Computed values

At the DFT-HSE06 level, Tl3InTiGeO10 (Pm) shows a theoretical band gap of 1.87 eV.
According to DFT-r2SCAN, Bi2Ga6Ir4Rh4Ba (P4/mmm) has a volume of 17.6 Å³/atom.